{"formula": "CrTi₃TaC₅", "sg": "R3m, no. 160", "case": "Hf substitutional on Ti (HfTi) (site 3 of 3), 1 in every 12 substituted", "xc": "r2SCAN+rVV10", "DOS within ~0.4 eV of EF [states/eV per atom]": 0.283, "spin polarisation near the Fermi level [%]": 38.14, "total magnetic moment per cell [μB]": 8.951, "highest spin magnetic moment among all atomic sites [μB]": 2.170}
{"formula": "Zr₃V₂C₅", "sg": "C2/m, no. 12", "xc": "HISS", "DOS within ~0.4 eV of EF [states/eV per atom]": 0.278}
{"formula": "Mg₂TiPd₉", "sg": "P4/mmm, no. 123", "case": "neutral vacancy on the Pd sublattice (VPd) (site 2 of 4), cell size N_atoms = 48", "xc": "r2SCAN", "DOS within ~0.4 eV of EF [states/eV per atom]": 0.772}
{"formula": "Hf4Ti2Si3Ge", "sg": "Cm", "xc": "rev-vdW-DF2", "DOS within ~0.4 eV of EF [states/eV per atom]": 0.652}
{"formula": "Ti₃Se₄", "sg": "P6₃/m, no. 176", "case": "Nb substitutional on Ti (NbTi), 1 in every 12 substituted", "xc": "PBEsol", "remark": "doubtful: the average over energy may be far from the value at the Fermi level itself, and can even change the other way", "DOS within ~0.4 eV of EF [states/eV per atom]": 0.556}
{"formula": "HfSn₇B₄N₄", "sg": "Cm, no. 8", "xc": "PBEsol", "DOS within ~0.4 eV of EF [states/eV per atom]": 0.269}
{"formula": "La₄Ni₃Sb₈", "sg": "Fmm2, no. 42", "case": "neutral vacancy on the Sb sublattice (VSb) (site 2 of 3), cell size N_atoms = 30", "xc": "AM05", "DOS within ~0.4 eV of EF [states/eV per atom]": 0.574}
{"formula": "Sc₆RuBi₂", "sg": "P6̄2m, no. 189", "case": "neutral Ru antisite on the Bi site (RuBi), cell size N_atoms = 27", "xc": "PBEsol", "DOS within ~0.4 eV of EF [states/eV per atom]": 1.003}
{"formula": "Pt₂CuAl", "sg": "P4/mmm, no. 123", "case": "Ge substitutional on Pt (GePt), 1 in every 16 substituted", "xc": "r2SCAN+SOC", "DOS within ~0.4 eV of EF [states/eV per atom]": 0.276}
{"formula": "Mg₂Pt₆B", "sg": "P4/mmm, no. 123", "case": "neutral Pt self-interstitial (Ptᵢ), cell size N_atoms = 36", "xc": "r2SCAN", "DOS within ~0.4 eV of EF [states/eV per atom]": 0.452}
{"formula": "CaPdAgZn", "sg": "R3m, no. 160", "case": "Cu substitutional on Pd (CuPd), 1 in every 8 substituted", "xc": "PBEsol", "DOS within ~0.4 eV of EF [states/eV per atom]": 0.402}
{"formula": "Fe₂AlSi", "sg": "P4/mmm, no. 123", "case": "Co substitutional on Fe (CoFe), 1 in every 16 substituted", "xc": "r2SCAN+rVV10", "DOS within ~0.4 eV of EF [states/eV per atom]": 0.751}
{"formula": "MgLa₂Sn₉", "sg": "P4/mmm, no. 123", "xc": "HSE03", "DOS within ~0.4 eV of EF [states/eV per atom]": 0.444}
{"formula": "Ga₂SiO", "sg": "Fdd2, no. 43", "xc": "PBEsol", "DOS within ~0.4 eV of EF [states/eV per atom]": 0.110}
{"formula": "Sr3NbAl2O9", "sg": "P-3m1", "case": "neutral Sr-on-Al antisite, 45-atom cell", "xc": "r2SCAN-L", "DOS within ~0.4 eV of EF [states/eV per atom]": 0.376}
{"formula": "Ni3Sn2", "sg": "C2/m", "case": "As substituting for Sn (6-fold site), 1 in 12", "xc": "r2SCAN-L", "DOS within ~0.4 eV of EF [states/eV per atom]": 0.570}